With r²SCAN, we obtain for Y2ThPt in #62 (remark: the magnetic order is undecided) a largest atomic moment of 0.08 μB, a magnetisation of 0.07 T, a size of the spin polarisation at Fermi level of 12 % and a lead of parallel spins over the best other order of 2.1 meV per magnetic atom. Calculations on CsZr28Se30 in #174 with r²SCAN (remark: the magnetic order is undecided) yield a largest atomic moment of 0.13 μB, a magnetisation of 0.02 T and a size of the spin polarisation at Fermi level of 8 %.